| crystal | theory | log10 k_b (s⁻¹ per site, unit coverages) at 300 °C |
|---|---|---|
| CH3CH2OH* + F* → CH3CH2O* + HF* on Mo(110) | harmonic transition-state theory on RPBE//rev-vdW-DF2 | 8.8 |